DFT results

- CuHfF6 (C2/m): r²SCAN+U V/N 16 Å³ per atom
- ThCr2Si2-type NdIr2Si2: DFT (r2SCAN) K_0 171 GPa